First-principles data

1. K4Be4AsP3 in No. 44: HSE lowest optical phonon at the zone centre (negative if imaginary) 79.60 cm⁻¹
2. LiIrBi2O6 in R3, -1.2% biaxial strain in the (11-20) plane: PET-OMat-S (machine-learned potential) lowest optical phonon at the zone centre (negative if imaginary) 92.00 cm⁻¹
3. Hf3S3Se2Te in R3: r2SCAN+D3(BJ) lowest optical phonon at the zone centre (negative if imaginary) 59.72 cm⁻¹
4. MgCd3STe3 in No. 38: r²SCAN lowest optical phonon at the zone centre (negative if imaginary) 30.46 cm⁻¹